{"formula": "aqueous [GeCl(OH)4]⁻/[GeCl(OH)2]⁻ redox couple (reduction consumes 2 H⁺ and 2 e⁻ and releases 2 H2O)", "xc": "ωB97M-V/SMD//B3LYP-D4 with no outer waters", "remark": "this method missed its lab check; the method's mean absolute error on like measurements is 0.49 V", "E⁰ vs. standard hydrogen electrode [V]": -0.12}
{"formula": "single-electron reduction of the [WOF4(OH)]⁻ monoanion to the [WOF4(OH)]²⁻ dianion in aqueous solution", "xc": "r2SCAN-D4/SMD//B3LYP-D4 with no outer waters and a literature proton hydration energy", "remark": "the same calculation in ωB97M-V/SMD missed its lab check; the method's mean absolute error on like measurements is 0.26 V", "E⁰ vs. standard hydrogen electrode [V]": -1.05}
{"formula": "[VOCl2(OH)(H2O)]⁻ + H2O + H⁺ + e⁻ ⇌ [VCl2(OH)2(H2O)2]⁻ couple in water", "xc": "ωB97M-V/SMD//B3LYP-D4 with no outer waters", "remark": "this method missed its lab check; the method's mean absolute error on like measurements is 0.49 V", "E⁰ vs. standard hydrogen electrode [V]": 0.33}
{"formula": "aqueous half-reaction [Cu(C8H4O4)(H2O)4] + e⁻ ⇌ [Cu(C8H4O4)(H2O)2]⁻ + 2 H2O", "case": "ligand, in any protonation state: phthalate", "xc": "PBE0-D3(BJ)/SMD//B3LYP-D4 with 12 explicit outer waters", "remark": "the method's mean absolute error on like measurements is 0.19 V", "E⁰ vs. standard hydrogen electrode [V]": 0.18}
{"formula": "the aqueous half-reaction [WO2F3(H2O)]⁻ + e⁻ ⇌ [WOF3(OH)2]²⁻", "xc": "LC-ωPBE-D3(BJ)/SMD//B3LYP-D4 with no outer waters and a literature proton hydration energy", "remark": "the same calculation in ωB97M-V/SMD missed its lab check; the method's mean absolute error on like measurements is 0.44 V", "E⁰ vs. standard hydrogen electrode [V]": -0.92}